Computed values

PBEsol run on substitutional Al on the Si site at the Σ3 (112)[1-10] symmetric tilt grain boundary in CoSi2 (fluorite structure), 1.04 nm² per solute atom (remark: not checked against measurements) finished: segregation energy from a substitutional site in bulk CoSi2 (negative if bound) (most stable site) = -0.49 eV